| Compound | Case | Theory | Remark | Base-10 logarithm of the per-site rate (s⁻¹, per free site) of barrier crossing from the gas at 1 Torr and 300 °C | Base-10 logarithm of the per-site rate (s⁻¹, per free site) of barrier crossing from the gas at 1 Torr and 400 °C | Base-10 logarithm of the per-site rate (s⁻¹, per free site) of barrier crossing from the gas at 1 Torr and 500 °C |
|---|---|---|---|---|---|---|
| clean Ge(001) 2×1 | reaction SiCl4(g) → SiCl3* + Cl* (dissociative adsorption; the two halves go to neighbouring atoms of two dimers in one row) at whichever two nearby dimer atoms give the lowest path (bare Ge and bare Ge), 2.56 nm² cell | transition-state theory on RPBE//r2SCAN+rVV10 | r2SCAN+rVV10 missed its lab check on barriers; a lower path may exist | -6.9 | -5.7 | -4.7 |